Simulation summary

Crystal & Symmetry & System & Theory & Calculated band gap E$_g$ [eV] & experiment \\
\hline
C$_{18}$H$_{14}$N$_2$S$_4$ & P2$_1$/c, no. 14 & (100) in-plane biaxial strain of -0.5% & HSE06+D3(BJ) & 2.97 & - \\
Li₂US₃ & No. 12 & - & DFT-HSE06 & 0.00 & - \\
BaSrNH & Cm, no. 8 & (010) in-plane biaxial strain of -1% & HSE06@PBE & 2.87 & - \\
RbV$_2$S$_2$O & P4/mmm, no. 123 & in the CsV$_2$S$_2$O lattice & DFT-HSE06 & 0.00 & - \\
ordered AlAs$_{0.8}$Sb$_{0.2}$ & Imm2, no. 44 & (001) in-plane biaxial strain of +1.2% & r2SCAN50 & 3.60 & - \\
ordered Hf$_{0.5}$Zr$_{0.5}$Se$_{1.75}$Te$_{0.25}$ & Pm, no. 6 & uniaxial [100] strain of -1.5% & B3PW91 & 0.80 & - \\
A15 V3Pt & Pm-3n & +2% biaxial strain in the (001) plane & DFT-PBEsol & 0.00 & unstrained V3Pt (A15, Pm-3n): band gap = 0 eV (a metal, no gap) \\
Sc$_3$Y$_2$Al$_2$N$_7$ & R3m, no. 160 & - & DFT-HSE06 & 1.09 & - \\
LaI$_3$ (lanthanum triiodide) & - & 2D sheet & DFT-HSE06 & 3.00 & - \\
CsTlIn$_2$ICl$_3$ & Pm, no. 6 & - & DFT-HSE06 & 2.94 & - \\
Sc4CdCu2Zn & R-3m & +1.5% biaxial strain in the (0001) plane & DFT-HSE06 & 0.00 & - \\
ordered SnSe$_{0.5}$Te$_{0.5}$ & - & 2D sheet & DFT-PBEsol & 0.52 & - \\
Al$_6$GaP$_4$As$_3$ & R3m, no. 160 & - & DFT-HSE06 & 1.77 & - \\
In$_4$SiS$_3$ & Fmmm, no. 69 & - & DFT-HSE06 & 0.00 & - \\
PbS$_2$ (lead disulfide) & P6$_3$mc, no. 186 & - & QSGW & 0.88 & - \\
ordered PbS$_{0.25}$Te$_{0.75}$ & P4/mmm, no. 123 & +2% strain along [001], no Poisson relaxation & WC & 0.20 & - \\